Computed values

When a wurtzite Al0.86Sc0.14N(0001) capacitor with Ru(0001) electrodes under short-circuit boundary conditions (8 cation planes thick, ordered alloy with zigzag chains of the rarer cation, hcp Ru strained to fit the film, abrupt single-domain model, at the interface that the polarization points toward) is calculated with r2SCAN+rVV10 (remark: not checked against measurements), the areal number density of film Sc to electrode Ru contacts is 6.6 per nm², the min. contact length (film Sc to electrode Ru) is 2.60 Å and the average Sc–Ru contact length (Sc in the film, Ru in the electrode) is 3.22 Å.